Computed values

Q: What does DFT (r2SCAN) give for V₃Pd (space group Pm3̄n) (lattice parameters set to V₃Ni values)?
A: The density of states N(E) averaged over approximately EF ± 0.2 eV is 1.447 states/eV per atom.

Q: What does DFT (r2SCAN) give for Ag₃NiCu₂Sn₂ (space group Amm2)?
A: The density of states N(E) averaged over approximately EF ± 0.2 eV is 0.386 states/eV per atom.

Q: What does optPBE-vdW give for Pb₂Si₃ (space group C2/m) (lattice parameters set to Sn₂Si₃ values)?
A: The density of states N(E) averaged over approximately EF ± 0.2 eV is 0.088 states/eV per atom.

Task: estimate the DFT (LDA) result for CaCd₃ (space group Pm3̄m) (lattice parameters set to CaIn₃ values).
Answer: density of states N(E) averaged over approximately EF ± 0.2 eV 0.553 states/eV per atom and Fermi velocity averaged over the Fermi surface 7.997 10⁵ m/s